DFT results

When four-coordinate vacancy with Sn and Ta neighbors in HfO2 (Δμ(O) = −1 eV) is calculated with HSE06, the trap depth of the first electron is 2.71 eV, the vertical trap depth of the first electron is 4.42 eV and the effective U is -0.654 eV.